We ran r2SCAN meta-GGA on HoMgO3 (Pnma) (remark: 4f levels left out) and found that its theoretical Eg^dir is 0.13 eV.
When NaBaV3O9 (P-6c2) is calculated with r2SCAN+rVV10, the volumetric mass density is 3.27 g/cm^3, the decomposition energy (negative if stable) is 70 meV per atom and the cohesive energy is 5.81 eV/atom.